{"compound": "low-density a-InGaZnO4 (ρ = 5.53 g/cm³)", "system": "Zn atom (bonded to 4 O and 1 H; to 4 O without the defect; 2.06 Å from the defect) at interstitial H (charge -1; as H on metal; nearest metals Zn at 1.7 Å, Zn at 1.9 Å, Zn at 2.1 Å, Ga at 2.7 Å and Zn at 2.7 Å)", "method": "r²SCAN", "remark": "such values missed their lab check; a learned potential made the glass; usually not the lowest form at this charge; the sign means little, as η is near 1", "QCC C_Q for Zn-67 [MHz]": -16.2, "η_Q": 0.93}